{"compound": "BaCa2Te3", "space_group": "P-3m1", "system": "(10-10) surface, ending in half a plane of BaTe over CaTe", "method": "r²SCAN+rVV10", "filled surface states above valence top [eV]": 0.12, "tensile surface stress averaged over directions [N/m]": 0.1}
{"compound": "B1 Ba2 S6", "space_group": "No. 14", "system": "(001) surface plane, terminated by Ba over S and S", "method": "r²SCAN+rVV10", "filled surface states above valence top [eV]": 0.24, "tensile surface stress averaged over directions [N/m]": 0.0}